non-crystalline Na2Si2O5, one N2 molecule, at one cell's bottleneck, in a ring of 2 Na, 3 Si and 5 O atoms, centred 1.27 Å from the nearest atom of the undisturbed glass, closest contact N to Na 2.46 Å by r²SCAN+rVV10 (remark: not checked against measurements; a learned potential made the glass; bonds of the glass change; a lower path may be missing) -> percolation barrier for permeation through the glass, measured from the free gas 1.45 eV, activation energy for diffusion, from the most stable site to the top of the easiest path through the glass 1.28 eV, zero-point energy (ZPE) correction to the energy barrier for permeation 0.06 eV
non-crystalline Zr2Al2O7, one N2 molecule, at one cell's bottleneck, in a ring of 3 Al, 2 Zr and 5 O atoms, centred 0.52 Å from the nearest atom of the undisturbed glass, closest contact N to O 2.16 Å by r²SCAN on r²SCAN+rVV10 geometries (remark: not checked against measurements; a learned potential made the glass; bonds of the glass change; for the intact gas, which may also react with the glass) -> percolation barrier for permeation through the glass, measured from the free gas 4.55 eV, activation energy for diffusion, from the most stable site to the top of the easiest path through the glass 3.30 eV
glassy SiO_x at x = 1.5 (Si44O66 structural model), one HF molecule, at one cell's bottleneck, in a ring of 8 Si and 7 O atoms, centred 1.81 Å from the nearest atom of the undisturbed glass, closest contact H to O 1.68 Å by r²SCAN on r²SCAN+rVV10 geometries (remark: not checked against measurements; the glass is a bond-switching model) -> percolation barrier for permeation through the glass, measured from the free gas 0.60 eV, activation energy for diffusion, from the most stable site to the top of the easiest path through the glass 1.05 eV
amorphous ZrSiO4, one Ar atom, at one cell's bottleneck, in a ring of 5 Zr, 4 Si and 9 O atoms, centred 1.83 Å from the nearest atom of the undisturbed glass, closest contact Ar to O 2.57 Å by rev-vdW-DF2 on r²SCAN+rVV10 geometries (remark: not checked against measurements; a learned potential made the glass; bonds of the glass change) -> percolation barrier for permeation through the glass, measured from the free gas 1.81 eV, activation energy for diffusion, from the most stable site to the top of the easiest path through the glass 1.40 eV